{"formula": "aqueous HF + HCl etch step that breaks the Si-O bond of the SiO2 model cluster SiF3-OSi(OH)3", "case": "3 additional explicit water molecules, 1 M preassociated etchant, associative pathway", "xc": "PBE0-D3(BJ)/SMD//B3LYP-D4", "remark": "this method missed its lab check; in ωB97M-V/SMD it lies below a neighboring minimum, so is no barrier from that side", "ΔG‡ for H transfer via TS3 measured from the separated reactants at 25 °C [kJ/mol]": 25.6}